crystal & functional & interface energy E_int [J m-2] \\
\hline
YZn12/ZnO(10-10) contact & r²SCAN & 0.00 \\
PdSi on Ge(001) & r²SCAN & 0.66 \\
YSb on ZnO(000-1) & r²SCAN & -2.29 \\
Mo2S3/GaSb(110) contact & r²SCAN & 0.21 \\